{"compound": "monoclinic ordered ZnS0.6Se0.4", "space_group": "Cm", "method": "HSE06 hybrid DFT", "average distance d_avg from Zn to the 4 nearest atoms [angstrom]": 2.397}
{"compound": "monoclinic ordered In0.75Al0.25As0.25Sb0.75", "space_group": "Pm", "method": "DFT-LDA", "average volume per atom [Å³/atom]": 30.8}
{"compound": "tetragonal CdAs2", "space_group": "I4122", "method": "DFT (PBEsol)", "average volume per atom [Å³/atom]": 24.6}
{"compound": "tetragonal RhIr3Cr4", "space_group": "I4/mmm", "method": "DFT (PBEsol)", "average volume per atom [Å³/atom]": 12.7}
{"compound": "rhombohedral RbSe3Br", "space_group": "R3m", "method": "DFT-LDA", "average volume per atom [Å³/atom]": 32.5}
{"compound": "orthorhombic ordered Ga0.4Al0.6P0.8As0.2", "space_group": "Imm2", "system": "biaxial ε∥ = +2.4%, (010) plane", "method": "r2SCAN+D4", "static dielectric constant ε0": 10.7}
{"compound": "YTaB4", "space_group": "P6/mmm", "method": "DFT-LDA", "average volume per atom [Å³/atom]": 9.9}
{"compound": "tetragonal SnHgCuNaSe4", "space_group": "I-4", "system": "biaxial ε∥ = +1.2%, (110) plane", "method": "SCAN0", "calculated VBM–CBM gap [eV]": 1.42}